DFT results

- (110) orthorhombic MnFeAl2 surface in Cmcm, No. 63, 8.1 Å thick: PBEsol+DMFT maximum long-time d-shell magnetic moment in the paramagnetic phase 2.927 Bohr magnetons, largest unscreened (instantaneous) d-shell local moment 3.196 Bohr magnetons